Calculated properties

Sr4Mg2In6Al7Cd (space group P-42m), distant pair by HISS => D(E) averaged from about 0.4 eV below to about 0.4 eV above E_F 0.222 states/eV per atom
Cu3SbS4 (space group Pmn21), Hg substituting for Cu (site 1 of 2), 1 in 12 by r2SCAN meta-GGA => substitution energy E_sub 0.62 eV
Hf3Pt2PdZnIn2 (space group Cm), neutral Zn_i, 27-atom supercell, elemental reference states by vdW-DF2 (remark: doubtful: it includes the strain energy of another functional's geometry) => formation energy 3.95 eV
gadolinium fluoride (GdF3) (space group Pnma), (010) facet, t_film = 7.0 Å by r2SCAN meta-GGA => maximum site-projected spin moment 6.928 μ_B
Nb8Rh (space group I4/mmm), neutral C interstitial, 27-atom cell, Rh-rich by DFT (PBEsol) => formation energy -0.24 eV
Hg2Zn3S4Se (space group Cm), (010) facet, t_film = 5.9 Å by r2SCAN meta-GGA => E_vac − E_CBM 4.11 eV
RaGa2SiSe6 (space group P1), neutral H_i, supercell of 30 atoms by HSE06 hybrid DFT (remark: doubtful) => calculated maximum bandgap in the neighbourhood of the Fermi energy 1.414 eV
Ba2Y2LiCuSe6 (space group Pm) by HSE06 hybrid DFT => calculated band gap E_g 1.90 eV
Ru4Al3B2 (space group P4/mmm), neutral V_Al (next to 4 Al, 2 B and 8 Ru), 36-atom supercell, elemental reference states by N12 (remark: doubtful: it includes the strain energy of another functional's geometry) => formation energy 3.41 eV
WSTe (space group F-43m), Br_S, site fraction 1/16 by r2SCAN+D3(BJ)-ATM (remark: doubtful: the cells may differ in a second way, such as a distortion that only some of them made, so their differences needn't come from the stated change) => substitution energy E_sub 0.92 eV
TaMoIr2 (space group P4/mmm), neutral V_Ta, supercell of 32 atoms by vdW-DF2 => D(E) averaged from about 0.4 eV below to about 0.4 eV above E_F 0.975 states/eV per atom
USbS (space group P4/nmm), (100) facet, t_film = 4.0 Å by r2SCAN meta-GGA (remark: doubtful: it includes the strain energy of another functional's geometry) => specific surface energy 0.55 J m⁻²
MgInCl3 (space group Pm-3m), neutral V_Cl, supercell of 40 atoms by HSE06 hybrid DFT => calculated maximum bandgap in the neighbourhood of the Fermi energy 3.375 eV, calculated electronic gap between occupied and empty levels 0.000 eV
Li3H3N2 (space group Pm), neutral V_H (site 1 of 2), supercell of 32 atoms by r2SCAN meta-GGA => total spin magnetic moment of the cell 1 μ_B, maximum site-projected spin moment 0.554 μ_B
NbOBrI2 (space group C2) by HSE06+D3(BJ) => ΔE_f -1.44 eV atom⁻¹
ScV2B6 (space group P6/mmm), Mn_V, site fraction 1/12 by r2SCAN meta-GGA (remark: doubtful) => spin polarization near the Fermi level 1.62 %, total spin magnetic moment of the cell 4.584 μ_B, maximum site-projected spin moment 3.271 μ_B
cobalt(III) chloride (CoCl3) (space group C2/m) by GLLB-SC => average electron effective mass 2.02 m₀
RuIr4 (space group I4/m), (110) surface, 17.1 Å film by optB88-vdW => D(E) averaged from about 0.2 eV below to about 0.2 eV above E_F 1.048 states/eV per atom
IrPt3Sb8 (space group R-3) by DFT (PBEsol) => bulk elastic modulus 125 GPa
HfTi3Mo4N4 (space group I4mm) by MACE-MPA-0 (machine-learned potential) => G_Hill 102.8 GPa, isotropic Young's modulus in the Voigt–Reuss–Hill (VRH) scheme 268.9 GPa, maximum zone-centre vibrational frequency of the computational cell 569.2 cm⁻¹, ΔE_mix vs. P4/nmm HfMoN and P4/nmm TiMoN 9.716 meV per atom, Poisson's ratio from the Hill-averaged bulk and shear moduli 0.308, longitudinal wave velocity of the polycrystalline aggregate 6.522 km/s
Ba2Al (space group P-62m) by optB88-vdW => ΔE_f -0.23 eV atom⁻¹
SrLa4Ag5 (space group P4/mmm) by PET-MAD-S 1.6 (machine-learned potential) => softest optical mode frequency at q = 0 (negative if unstable) 25.09 cm⁻¹
Ti3IrCo2 (space group P-3m1), (10-10) facet, t_film = 7.3 Å by r2SCAN meta-GGA (remark: doubtful) => net magnetic moment μ 0.14 μB per atom
Ba2AuP (space group Fm-3m), (110) facet, t_film = 11.0 Å by HSE06 hybrid DFT => mean nearest-neighbour distance 3.294 Å, z_max − z_min of the slab's atomic positions 8.549 Å, smallest interatomic separation 3.239 Å